Computed values

## complex of MoClF₄ with Al(CH₃)₂F formed when MoF₅ and Al(CH₃)₂Cl exchange ligands in the gas phase, spin-1/2 state
ωB97M-V//ωB97X-D3(BJ) (ωB97X-V for some structures) results
remark: not checked against measurements
enthalpy at 298 K relative to the separated reactants: -170.7 kJ/mol